Calculated properties

Q: What does rVV10 give for UNiC2 in No. 129?
A: The total magnetic moment per atom is 0.27 Bohr magnetons per atom.